First-principles data

HSE06 hybrid DFT predicts that the (100) surface plane of wurtzite-derived Mg₂SbN₃ (5.1 Å thick) has a surface energy of 1.4 J/m².
r2SCAN meta-GGA predicts that ordered BaSn₀.₇₅Si₀.₂₅Ge (P1) has a calculated band gap of 0.0 eV.